Compound & Space group & Case & Theory & Remark & Result \\
\hline
WMoGeSi3 & P4/mmm & neutral Ge vacancy, 48-atom cell & GGA-PBEsol & - & average DOS within approximately ±0.4 eV of the Fermi level 0.276 states/eV per atom \\
(100) SrPt2ZnGe surface & I-4m2, tetragonal & 8.7 Å thin film & HSE & - & calculated E_g 0.0 eV \\
PuO2 & Fm-3m & neutral O vacancy, 24-atom cell, Pu-rich & MACE-MPA-0 (machine-learned potential) & - & E_f -1.3 eV \\
Ta5Sn & - & (010) film, around 14 Å thick, {110} surface in the parent cubic setting, substitutional V on the outermost Ta sites & r²SCAN & doubtful & WF 4.1 eV \\
PbCd5Se6 & R3 & Sb substituting for Se (site 2 of 4), 1 in 24 & r2SCAN+rVV10+SOC & doubtful: it includes the strain energy of another functional's geometry & ΔE_sub 2.0 eV \\
(001) CsO4Br surface & I4_1/amd, tetragonal & 18.5 Å thin film & HSE12s & - & calculated minimum direct band gap 6.288 eV \\
ZrP2O6F2 & - & sheet & HSE & - & ionization potential (IP) 9.2 eV \\
(110) ordered TiTa0.5Nb0.5C2 surface & P4mm, tetragonal & 4.4 Å thin film & HSE & - & average DOS within approximately ±0.2 eV of the Fermi level 0.267 states/eV per atom \\